{"formula": "Ca2MgNi3N3", "sg": "P-62m", "xc": "r²SCAN", "V/N [Å³/atom]": 16.2}
{"formula": "SrCd2Ge2", "sg": "I4/mmm", "xc": "r²SCAN", "solar-weighted absorptance of a planar surface [%]": 49, "−Re(ε)/Im(ε) at a wavelength of 633 nm": 0.00, "reflectance R at λ = 633 nm [%]": 50, "visible light transmission (VLT) at 10 nm film thickness [%]": 25}
{"formula": "Ruddlesden–Popper Cs2PbI2Cl2", "xc": "r²SCAN+rVV10", "V/N [Å³/atom]": 42.9}
{"formula": "BiCl3", "sg": "R-3c", "xc": "r²SCAN+D4", "crystal density [g/cc]": 4.51, "formation energy with respect to competing phases [meV atom⁻¹]": 7, "measured": "BiCl3 (phase not stated): density = 4.75 g/cm³ (298 K)"}
{"formula": "HgGaF4", "sg": "P21/c", "xc": "HSE06, on the structure from r²SCAN, of the electrons alone, at long wavelengths", "birefringence at the HSE06 level": 0.197, "refractive index from the HSE06 hybrid functional": 1.621}
{"formula": "SmBiV2O8", "sg": "I-4m2", "xc": "PBEsol", "ε_inf": 5.02, "lowest optical phonon frequency ω_opt(Γ) [cm^-1]": 78, "highest zone-centre vibrational frequency including the LO shift [cm^-1]": 929, "negative-permittivity bandwidth in the 770–1250 cm⁻¹ range [cm^-1]": 104}
{"formula": "BaO", "sg": "F-43m", "xc": "r²SCAN", "magnetic moment per atom [μB per atom]": 0.00}
{"formula": "Nb2O4(TeO3)", "sg": "C2", "xc": "HSE06", "calculated minimum direct band gap [eV]": 4.04, "calculated Eg (with SOC) [eV]": 3.72}